Calculated properties

an adsorbed molybdenum cluster of 4 atoms on clean RuAl(110) (most stable cluster geometry obtained, surface reaction not included) was studied in RPBE (remark: the same calculation in r2SCAN+rVV10 missed its lab check), where its binding energy per atom against isolated adatoms (positive if bound) equals 0.36 eV, its energy to detach one atom as an isolated adatom equals 0.61 eV, its energy per atom relative to the bulk metal equals 1.04 eV, its binding energy per atom against free atoms (positive if bound) equals 4.61 eV and its energy to split into adsorbed clusters of 2 and 2 atoms equals 1.22 eV.
Within RPBE, a 2-atom Au cluster on Pt(111) (lowest form found, unreacted with the surface) (remark: the same calculation in r2SCAN+rVV10 missed its lab check) is found to have a binding energy per atom against isolated adatoms (positive if bound) of 0.03 eV, an energy to detach one atom as an isolated adatom of 0.06 eV, an energy per atom relative to the bulk metal of 0.11 eV and a binding energy per atom against free atoms (positive if bound) of 2.34 eV.
Within PBEsol, a 4-atom Pd cluster on hydroxylated α-Al2O3(0001), with 15.3 bridging OH per nm² (lowest form found, unreacted with the surface) (remark: the same calculation in r2SCAN+rVV10 missed its lab check; may include a change of the surface itself; a much lower form may have been missed; a cluster changed between flat and heaped in this method; the flat form may be barely stable, or a saddle) is found to have a binding energy per atom against isolated adatoms (positive if bound) of 1.08 eV, an energy to detach one atom as an isolated adatom of 2.23 eV, an energy per atom relative to the bulk metal of 2.03 eV, a binding energy per atom against free atoms (positive if bound) of 2.41 eV and an energy to split into adsorbed clusters of 2 and 2 atoms of 3.75 eV.
2-atom W nucleus on a Cu(111) substrate (most stable cluster geometry obtained, surface reaction not included) was studied in r2SCAN+rVV10 (remark: this method missed its lab check), where its binding energy per atom against isolated adatoms (positive if bound) equals 1.47 eV, its energy to detach one atom as an isolated adatom equals 2.94 eV, its energy per atom relative to the bulk metal equals 3.74 eV and its binding energy per atom against free atoms (positive if bound) equals 4.61 eV.
Within r2SCAN+rVV10, 2-atom Ni nanocluster on adsorbate-free beta-Si3N4(0001) (most stable cluster geometry obtained, surface reaction not included) (remark: this method missed its lab check; the surface is metastable, as it has a lower form) is found to have a binding energy per atom against isolated adatoms (positive if bound) of 0.03 eV, an energy to detach one atom as an isolated adatom of 0.05 eV, an energy per atom relative to the bulk metal of 0.36 eV and a binding energy per atom against free atoms (positive if bound) of 4.49 eV.
Pt_5 cluster on the bare (0001) surface of θ-TaN with Ta as the outermost layer (most stable cluster geometry obtained, surface reaction not included) was studied in PBEsol (remark: the same calculation in r2SCAN+rVV10 missed its lab check), where its binding energy per atom against isolated adatoms (positive if bound) equals -0.01 eV, its energy to detach one atom as an isolated adatom equals 0.00 eV, its energy per atom relative to the bulk metal equals -1.31 eV and its energy to split into adsorbed clusters of 3 and 2 atoms equals 0.14 eV.
In_5 on low-temperature (α) cristobalite SiO2(101), 4.9 F·nm⁻² (most stable cluster geometry obtained, surface reaction not included) was studied in rev-vdW-DF2 (remark: the same calculation in r2SCAN+rVV10 missed its lab check), where its binding energy per atom against isolated adatoms (positive if bound) equals 1.15 eV, its energy to detach one atom as an isolated adatom equals 1.54 eV and its binding energy per atom against free atoms (positive if bound) equals 1.42 eV.
Within RPBE, Pt_6 on TiN(111) whose next N layer is fully replaced by NH (most stable cluster geometry obtained, surface reaction not included) (remark: the same calculation in r2SCAN+rVV10 missed its lab check; a lower flat form between the capping groups may have been missed; a larger cell may hold a lower, longer shape; rests on an intact structure that is metastable against reacting with the surface; an idealized termination) is found to have a binding energy per atom against isolated adatoms (positive if bound) of 1.68 eV, an energy to detach one atom as an isolated adatom of 2.23 eV, an energy to split into adsorbed clusters of 4 and 2 atoms of 3.26 eV and an energy to split into adsorbed clusters of 3 and 3 atoms of 2.17 eV.
a 6-atom Cu cluster on Ir(111) (lowest form found, unreacted with the surface) was studied in r2SCAN+rVV10 (remark: this method missed its lab check), where its binding energy per atom against isolated adatoms (positive if bound) equals 0.31 eV, its energy to detach one atom as an isolated adatom equals 0.45 eV, its energy per atom relative to the bulk metal equals 0.17 eV, its binding energy per atom against free atoms (positive if bound) equals 3.96 eV, its energy to split into adsorbed clusters of 4 and 2 atoms equals 0.74 eV and its energy to split into adsorbed clusters of 3 and 3 atoms equals 0.63 eV.
a 2-atom Ru cluster on monolayer MoS2 (lowest form found, unreacted with the surface) was studied in PBEsol (remark: the same calculation in r2SCAN+rVV10 missed its lab check; a much lower form may have been missed; rests on an intact structure that is metastable against reacting with the surface), where its binding energy per atom against isolated adatoms (positive if bound) equals 0.62 eV, its energy to detach one atom as an isolated adatom equals 1.24 eV, its energy per atom relative to the bulk metal equals 3.39 eV and its binding energy per atom against free atoms (positive if bound) equals 4.38 eV.
an adsorbed silver cluster of 2 atoms on clean ZrN(100) (most stable cluster geometry obtained, surface reaction not included) was studied in RPBE (remark: the same calculation in r2SCAN+rVV10 missed its lab check), where its binding energy per atom against isolated adatoms (positive if bound) equals -0.02 eV, its energy to detach one atom as an isolated adatom equals -0.04 eV, its energy per atom relative to the bulk metal equals 0.57 eV and its binding energy per atom against free atoms (positive if bound) equals 1.45 eV.
a 4-atom nickel nucleus on the graphene surface (most stable cluster geometry obtained, surface reaction not included) was studied in rev-vdW-DF2 (remark: the same calculation in r2SCAN+rVV10 missed its lab check), where its binding energy per atom against isolated adatoms (positive if bound) equals 1.14 eV, its energy to detach one atom as an isolated adatom equals 1.89 eV, its energy per atom relative to the bulk metal equals 2.18 eV and its energy to split into adsorbed clusters of 2 and 2 atoms equals 2.80 eV.
2-atom Pt cluster on clean Si(100), p(2×2) asymmetric-dimer reconstruction (lowest energy found, reactions with the surface allowed) was studied in HSE06+D3(BJ)//r2SCAN+rVV10 (remark: the same calculation in r2SCAN+rVV10 missed its lab check; an atom lies within the surface; it reacts with the surface, and a lower structure may well be missing; the program warned about an electronic state), where its binding energy per atom against isolated adatoms (positive if bound) equals 0.07 eV.
a 6-atom Bi cluster on the bare (001) surface of tetragonal, β-Mo2N-type W2N (most stable cluster geometry obtained, surface reaction not included) was studied in RPBE (remark: the same calculation in r2SCAN+rVV10 missed its lab check; a larger cell may hold a lower, longer shape; the surface is metastable, as it has a lower form), where its binding energy per atom against isolated adatoms (positive if bound) equals -0.47 eV, its energy to detach one atom as an isolated adatom equals -0.35 eV, its binding energy per atom against free atoms (positive if bound) equals 3.30 eV and its energy to split into adsorbed clusters of 3 and 3 atoms equals 0.47 eV.
a 6-atom Mn cluster on monolayer WSe2 (lowest form found, unreacted with the surface) was studied in HSE06+D3(BJ)//r2SCAN+rVV10 (remark: the same calculation in r2SCAN+rVV10 missed its lab check; the program warned about an electronic state; the flat form isn't level), where its binding energy per atom against isolated adatoms (positive if bound) equals 0.84 eV, its binding energy per atom against free atoms (positive if bound) equals 1.28 eV and its energy to split into adsorbed clusters of 4 and 2 atoms equals 1.50 eV.
Within PBEsol, a 2-atom Cu cluster on monolayer h-BN (lowest form found, unreacted with the surface) (remark: the same calculation in r2SCAN+rVV10 missed its lab check) is found to have a binding energy per atom against isolated adatoms (positive if bound) of 1.21 eV, an energy to detach one atom as an isolated adatom of 2.42 eV, an energy per atom relative to the bulk metal of 2.39 eV and a binding energy per atom against free atoms (positive if bound) of 1.69 eV.
Cu_2/1T-PtSe2 (monolayer) (most stable cluster geometry obtained, surface reaction not included) was studied in HSE06+D3(BJ)//r2SCAN+rVV10 (remark: the same calculation in r2SCAN+rVV10 missed its lab check), where its binding energy per atom against isolated adatoms (positive if bound) equals 0.15 eV, its energy to detach one atom as an isolated adatom equals 0.29 eV and its binding energy per atom against free atoms (positive if bound) equals 1.90 eV.
a 3-atom Ir cluster on W(110), with half a layer of O in threefold hollows (2×1) (lowest form found, including any reaction with the surface) was studied in r2SCAN+rVV10 (remark: this method missed its lab check; may include a change of the surface itself; it reacts with the surface, and a lower structure may well be missing), where its binding energy per atom against isolated adatoms (positive if bound) equals 0.67 eV, its energy per atom relative to the bulk metal equals 0.70 eV and its binding energy per atom against free atoms (positive if bound) equals 6.88 eV.
an adsorbed Ta 3-mer on O-modified Ru(0001) (2×2 adlayer, θ = 1/4, hcp threefold sites) (lowest energy found, reactions with the surface allowed) was studied in r2SCAN+rVV10 (remark: this method missed its lab check; it reacts with the surface, and a lower structure may well be missing; the slab's magnetism may be an artefact), where its binding energy per atom against isolated adatoms (positive if bound) equals 1.35 eV, its energy per atom relative to the bulk metal equals -1.73 eV and its binding energy per atom against free atoms (positive if bound) equals 10.03 eV.
an adsorbed titanium cluster of 2 atoms on clean TiC(100) (most stable cluster geometry obtained, surface reaction not included) was studied in r2SCAN+rVV10 (remark: this method missed its lab check), where its binding energy per atom against isolated adatoms (positive if bound) equals 0.12 eV, its energy to detach one atom as an isolated adatom equals 0.23 eV, its energy per atom relative to the bulk metal equals 0.97 eV and its binding energy per atom against free atoms (positive if bound) equals 3.90 eV.